First-principles data

- a-Ga-Zn-O (cation ratio Ga:Zn = 1:5), Zn atom (bonded to 4 O at 2.01 to 2.07 Å), defect-free, melt-quenched sample 4: HSE06 on r2SCAN geometries (remark: such values missed their lab check; a learned potential made the glass) quadrupole coupling C_Q of ⁶⁷Zn -16.7 MHz